Calculated properties

HSE06-D3(BJ)//r2SCAN+rVV10 with a ωB97M-V cluster correction gives the reaction GeCl2(g) + Cl* → GeCl3* (insertion in a surface bond) at a surface Ge atom next to Si on chlorine-terminated Si(001)-2×1 surface (slab area 2.36 nm² per cell) (remark: not checked against measurements) an adsorption energy prior to reaction (negative values indicate binding) of -0.42 eV and a final-state energy referenced to the separated reactants of -0.65 eV.
r2SCAN+rVV10 predicts that the reaction Zn* + F* + CH3OH(g) → Zn(OCH3)* + HF(g) at a top Zn atom (originally bonded to 4 F and 1 O) on F-terminated wurtzite ZnO(10-10) with 11.9 F/nm² (1.34 nm^2 surface supercell) (remark: not checked against measurements; the surface is metastable, as it has a lower form) has a ligand uptake energy (negative = exothermic) of -0.04 eV.
r2SCAN gives a hydroxyl's H at interstitial H (charge +1) in amorphous gallium zinc oxide with an atomic Ga:Zn ratio of 1:1 (remark: such values missed their lab check, which had only other elements; a learned potential made the glass; some sites include a lasting rearrangement of the glass) a magnitude of the ²H NQCC C_Q, 7-site average of 0.213 MHz, a smallest ²H NMR quadrupolar coupling magnitude C_Q in a set of 7 sites of 0.122 MHz, an unsigned quadrupolar coupling C_Q of the ²H nucleus, greatest value among 7 sites of 0.287 MHz and a 1σ scatter of absolute ²H C_Q values over 7 sites of 0.066 MHz.
LAK + defect scattering theory predicts that off-center Cl on Al's site in Al3Ni in Pnma (the 8d Al site) (remark: not checked against measurements) has an isotropic average of the dilute-limit defect resistivity per at.% of 38.5 μΩ cm per at.%.
r2SCAN with HSE06 band edges predicts that substitutional iridium on the silicon site in sinoite (Si2ON2) (dopant-favourable growth limit, (Δμ_Ir, Δμ_Si) = (-0.01, -1.69) eV with respect to the elements) (remark: not converged with the cell's size; not checked against measurements) has an E_form at the VBM (q = +2) of 4.50 eV, an E_form at the VBM (q = +1) of 4.73 eV, an E_form at the VBM (q = 0) of 6.86 eV, an E_form at the VBM (q = -1) of 10.35 eV, an E_form at the VBM (q = -2) of 14.73 eV and a defect formation energy at mid-gap of 6.86 eV.
r2SCAN predicts that a free-standing 0.49 nm thick (11-20) film of MoP in P-6m2 (conduction along [1-100] at 300 K, 3 atomic planes thick) (remark: not checked against measurements) has a conductance per unit width in the ballistic limit (Fermi energy shifted by -0.2 eV) of 2.22 G₀/nm, a conductance per unit width in the ballistic limit (Fermi energy shifted by -0.1 eV) of 1.95 G₀/nm, a conductance per unit width in the ballistic limit (Fermi energy shifted by +0.1 eV) of 2.04 G₀/nm and a conductance per unit width in the ballistic limit (Fermi energy shifted by +0.2 eV) of 1.65 G₀/nm.
harmonic transition-state theory on r2SCAN+rVV10//rev-vdW-DF2 gives H* + MoO(OH)Cl2* → H2O* + MoOCl2* on Si-terminated Mo3Si(110) (remark: the same calculation in rev-vdW-DF2 missed its lab check on barriers; a lower path, on which other bonds change too, may exist; only an estimate, as no saddle converged) a log₁₀(k1/s⁻¹), forward step, per site with θ = 1 for each adsorbed reactant, T = 200 °C of -5.2, a log₁₀(k1/s⁻¹), forward step, per site with θ = 1 for each adsorbed reactant, T = 300 °C of -1.8, a log₁₀(k1/s⁻¹), forward step, per site with θ = 1 for each adsorbed reactant, T = 400 °C of 0.5 and a log10 of the backward rate constant in site⁻¹ s⁻¹ at 300 °C and unit coverages of 0.9.
harmonic transition-state theory on RPBE//rev-vdW-DF2 gives the dissociation of adsorbed AlH into adsorbed Al and H on Co(0001) (remark: the saddle is mainly another motion than the bond's breaking) a log10 of the forward rate coefficient in s⁻¹ at 200 °C of 4.9, a log10 of the forward rate coefficient in s⁻¹ at 300 °C of 6.3, a log10 of the forward rate coefficient in s⁻¹ at 400 °C of 7.2 and a log10 of the backward rate constant in site⁻¹ s⁻¹ at 300 °C and unit coverages of 7.6.